Computed values

AlN(0001) with a mixed 3:1 NH₂:NH₃ termination, one group on every top Al atom, full inhibitor layer of butylphosphonic acid (bound by BuPO3H2 → PC4H10O3* + H*), in-plane cell area 1.00 nm², areal density of 4.0 molecules/nm² / ωB97M-V//r2SCAN+rVV10 (remark: r2SCAN+rVV10 missed its lab check on layers' densities and losses; the polar slab has an unscreened field; this layer may not form) / mean ΔE_rxn per molecule -1.56 eV / ΔE for re-adding the most weakly bound molecule to the layer -2.03 eV
*HCN → *CN + *H over Ru(101̄5) / r2SCAN+rVV10//rev-vdW-DF2 (remark: not checked against measurements) / ΔE_rxn (species adsorbed separately) -0.48 eV
clean monoclinic ZrO₂(1̄11) surface, reaction Zr(hfac)* + Hhfac(g) → Zr(hfac)2* + H* (on O) at a top Zr atom (originally bonded to 6 O), 1.33 nm² slab cell / RPBE//r2SCAN+rVV10 (remark: not checked against measurements; a state may be metastable) / reaction energy for uptake of the ligand -0.16 eV
HF adsorbed on bare Ta(110), coverage 0.81 per nm², reacted: split into F (on Ta) and H (on Ta), 1 F-H bond opened / r2SCAN+rVV10 (remark: this method missed its lab check; other products may be lower) / adsorption energy of the reacted state relative to the gas-phase molecule (negative if exothermic) -3.36 eV